Computed values

Task: estimate the r2SCAN+rVV10 result for CuPSe4 (C2/c).
Answer: elastic stiffness C46 -3.3 GPa